{"compound": "RhRuCa2N2", "space_group": "Pmmm", "method": "DFT (LDA)", "density of electronic states g(E) within roughly 0.4 eV on either side of the Fermi level [states/eV per atom]": 0.499}
{"compound": "ordered In1.5Al0.5O3", "space_group": "R3", "method": "HSE12s+SOC", "calculated smallest direct gap [eV]": 4.040}
{"compound": "WTaNbMo3", "space_group": "Cmm2", "method": "PBEsol+DMFT", "largest long-lived d-shell local moment in the paramagnetic state [μB]": 0.084, "maximum short-time (τ = 0) d-shell moment [μB]": 1.749, "quasiparticle mass enhancement": 1.067}
{"compound": "InAl2GaAsBi3", "space_group": "Pm", "method": "DFT (PBEsol)", "remark": "without LO-TO splitting", "highest Γ-point phonon frequency [cm-1]": 303}
{"compound": "Al5Co", "space_group": "P4/mmm", "method": "EAM (force field)", "lowest zone-center optical phonon frequency (negative if imaginary) [cm-1]": 85.65}
{"compound": "Co", "space_group": "Pm-3n", "method": "DFT (r2SCAN)", "crystallographic density D_x [g cm⁻³]": 8.960, "average nearest-neighbour interatomic distance [Å]": 2.284, "unit-cell edge length a [Å]": 4.437, "average distance from the Co site to the atoms in its nearest-neighbour shell [Å]": 2.557, "measured": "Co (hexagonal, P63/mmc): density = 8.9 g/cm³ (298 K)"}
{"compound": "Cu2Ba2SSe2", "space_group": "C2/m", "method": "vdW-DF-cx", "calculated bandgap energy [eV]": 1.00}
{"compound": "ZrTiNSe", "space_group": "R3m", "method": "DFT (PBEsol)", "lowest zone-center optical phonon frequency (negative if imaginary) [cm-1]": 178.2, "phonon-limited basal-plane resistivity at 300 K [μΩ cm]": 28.79, "phonon contribution to the c-axis resistivity at 300 K [μΩ cm]": 33.60, "λ_e-ph": 0.571, "300 K electron mean free path [nm]": 4.126}